Simulation summary

Crystal & Space group & Method & Remark & Result \\
\hline
Sr4LaMn5O13 & #10 & r2SCAN+U & - & magnetization M 0.5 μB/atom \\
Cs3Na2PuCl9 & #164 & r2SCAN+rVV10 & - & magnitude of ms(Pu) with SOC 3.66 Bohr magnetons; total spin mag. moment incl. SO coupling 3.84 μB per formula unit \\
LaAgSe2 & #113 & r2SCAN+rVV10 & - & K/μ 2.85; longitudinal speed of sound 3.64 km s⁻¹; transverse speed of sound 1.78 km s⁻¹; Debye velocity 2.00 km s⁻¹; Debye temperature 197 K; minimum lattice contribution to the thermal conductivity 0.44 W m-1 K-1 \\
AuIr2S4 & #227 & r2SCAN & metallic, and in good metals electrons carry most of the heat & K/μ 4.04; longitudinal speed of sound 4.32 km s⁻¹; transverse speed of sound 1.86 km s⁻¹; Debye velocity 2.10 km s⁻¹; Debye temperature 238 K; minimum lattice contribution to the thermal conductivity 0.65 W m-1 K-1 \\
Ag2Au8In & #12 & r2SCAN & - & second-order elastic constant C46 -9.2 GPa \\
Ba2VF8 & #12 & r2SCAN+U & - & effective density of states for holes at T = 300 K 5e+20 per cm³; energy separation to the next valence band of the same spin 2.07 eV; energy spacing ΔE between the α- and β-spin valence-band tops 2.16 eV \\
CaMgGa2 & #123 & r2SCAN & - & formation enthalpy -0.4 eV atom⁻¹ \\
ScIrGe & #62 & r2SCAN & - & density of states at the Fermi level 0.24 per eV per atom \\